DFT results

[r2SCAN with a full core hole] amorphous form of InGaZnO₄, O atom (neighbours Zn at 1.89 Å (which has 4 O), Zn at 1.91 Å (3 O), In at 2.07 Å (5 O); 2.46 Å from the defect) at an O vacancy (charge 0; the missing O was bonded to 1 In, 1 Ga and 1 Zn; nearest metals In at 1.4 Å, Ga at 1.6 Å, Zn at 2.3 Å, Zn at 2.8 Å and Zn at 3.0 Å), broadening of 1 eV, energy axis shifted so the ZnO peak matches experiment (remark: such values missed their lab check; a learned potential made the glass): onset of the O K-edge absorption (where the cross-section reaches 0.25 Mb) = 531.73 eV, centroid of the O K-edge absorption (over 528 to 548 eV) = 538.47 eV, peak energy of the O K-edge absorption (1st of 3 peaks) = 533.3 eV, peak energy of the O K-edge absorption (2nd of 3 peaks) = 536.3 eV, peak energy of the O K-edge absorption (3rd of 3 peaks) = 539.6 eV
[DFT-HSE06] alpha-quartz O₂Si, boron at an interstitial site, charge +2, spin 1/2, about C1 symmetry, nucleus: O with 1 B at 1.52 Å and 2 Si at 1.70 to 1.75 Å, 1.52 Å from the atom with the most spin (remark: this charge is never the stable one): principal ¹⁷O hyperfine value (smallest in size) = -37.2 MHz, principal ¹⁷O hyperfine value (middle in size) = -38.4 MHz, principal ¹⁷O hyperfine value (largest in size) = -62.2 MHz, core-polarization part of the isotropic ¹⁷O hyperfine coupling = 4.94 MHz